Calculated properties

Compound & Symmetry & Case & Functional & Average phonon linewidth as a percentage of frequency at 300 K from a BTE calculation at the HSE06 level [%] \\
\hline
Ag$_{2}$CuSbSe$_{4}$ & I-4 & temperature: 300 & Boltzmann equation in the hybrid HSE06 & 8.60 \\